First-principles data

Q: What does PW91 give for a free-standing 2D crystal of SeTeTi (remark: doubtful)?
A: The WF is 4.97 eV.

Q: What does GFN1-xTB (tight binding) give for ordered Si0.5Ge0.5 (space group P3m1)?
A: The V/N is 23.2 Å³ per atom.